{"compound": "HgGaO2", "space_group": "C2/m", "method": "r2SCAN", "formation energy per atom [eV/atom]": -1.25}
{"compound": "Y6Cu16Al7", "space_group": "Fm-3m", "method": "r2SCAN", "formation energy per atom [eV/atom]": -0.40}
{"compound": "ZnS", "space_group": "R3m", "method": "a fit to the RPA's screening (on r2SCAN's bands)", "inverse screening length [Å⁻¹]": 1.27}
{"compound": "Li5TaMo5Se8", "space_group": "P1", "method": "r2SCANh", "formation energy per atom [eV/atom]": -0.94}
{"compound": "ThAu2Si2", "space_group": "I4/mmm", "method": "r2SCAN", "crystal density [g cm⁻³]": 11.83, "E_hull (compound itself excluded from the hull) [meV per atom]": 2, "energy of cohesion [eV/atom]": 5.00, "Fermi-level density of states [per eV per atom]": 0.30}
{"compound": "GaAl6Sb7", "space_group": "R3", "method": "r2SCAN+rVV10", "magnetization M [μB per atom]": 0.00}
{"compound": "Zr8O15", "space_group": "Pmm2", "method": "r2SCAN", "crystal density [g cm⁻³]": 5.99}
{"compound": "SeS", "space_group": "P3221", "method": "r2SCAN", "V/N [Å³ per atom]": 28.4}